With r2SCAN+rVV10, we obtain for C8H16F4O2Te in P-1 a formation energy of -0.59 eV per atom.
Calculations on palladium indium germanide (Pd8InGe2) in Immm with r²SCAN yield a formation energy of -0.46 eV per atom.
With r²SCAN, we obtain for copper gold silicide (Cu6Au5Si) in Immm a formation energy of -0.02 eV per atom.
With r²SCAN, we obtain for LaIr4Ge2 in P42/mnm a formation energy of -0.59 eV per atom.
Calculations on the La-Ir-Cu compound LaIr3Cu2 in P6/mmm with r²SCAN yield a formation energy of -0.38 eV per atom.
With r²SCAN, we obtain for the Ca-Mg-Cu compound Ca5MgCu4 in C2/m a formation energy of -0.05 eV per atom.
Calculations on Y4RuPt in C2/c with r²SCAN yield a formation energy of -0.64 eV per atom.
With r²SCAN, we obtain for MgCu2Si2 in I4/mmm a formation energy of -0.08 eV per atom.
Calculations on the Mg-Pt-Cu compound Mg8Pt2Cu in C2/m with r²SCAN yield a formation energy of -0.43 eV per atom.
Calculations on the Cs-Ca-Mg-Bi compound Cs2CaMgBi2 in P-4m2 with r2SCAN+rVV10 yield a formation energy of -0.78 eV per atom.
With r²SCAN, we obtain for the Mn-Al compound MnAl5 in Pmma a formation energy of -0.07 eV per atom.
With r²SCAN, we obtain for the Hf-Ir-Cu compound Hf4IrCu3 in Pmmm a formation energy of -0.35 eV per atom.
With r2SCAN+rVV10, we obtain for thallium neptunium plutonium selenide (Tl3Np2PuSe6) in C2/m a formation energy of -1.38 eV per atom.
With r2SCAN+rVV10, we obtain for C11H8F7N2O3PS in Pc a formation energy of -0.80 eV per atom.
With r²SCAN, we obtain for palladium tin silicide (Pd4Sn3Si) in Pm a formation energy of -0.47 eV per atom.
Calculations on scandium tantalum carbide (ScTa2C3) in Immm with r²SCAN yield a formation energy of -0.83 eV per atom.
Calculations on the Sr-Pd-Cu compound SrPdCu2 in Pmmn with r²SCAN yield a formation energy of -0.25 eV per atom.
With r2SCAN+rVV10, we obtain for C4H12N2O8P2Zn2 in P-1 a formation energy of -1.03 eV per atom.
Calculations on Nb2Fe3Zn in R-3m with r²SCAN yield a formation energy of -0.05 eV per atom.
Calculations on Na2CeCO7P in P2_1/m with r2SCAN+U yield a formation energy of -2.61 eV per atom.
Calculations on Rb3Li2CuF9 in P-3m1 with r²SCAN yield a formation energy of -2.54 eV per atom.
With r²SCAN, we obtain for the Ti-Pt-In compound Ti2PtIn in P4/mmm a formation energy of -0.61 eV per atom.
Calculations on cesium cadmium aluminum fluoride (CsCdAlF6) in Imma with r²SCAN yield a formation energy of -3.28 eV per atom.
Calculations on MgCdS2 in I-42d with r²SCAN yield a formation energy of -1.23 eV per atom.